First-principles data

| compound | symmetry | system | theory | result |
|---|---|---|---|---|
| Cd3HgZn2S6 | Cm | uniaxial strain ε = +1.2% along [100] | DFT (r2SCAN) | longest distance from S to its first shell of neighbours 2.591 Å; mean transverse strain -0.410 % |
| Rb2PtS2 | Immm | -1.5% biaxial strain parallel to (001) | DFT-PBE | longest distance from S to its first shell of neighbours 2.380 Å; strain normal to the (001) plane 0.829 % |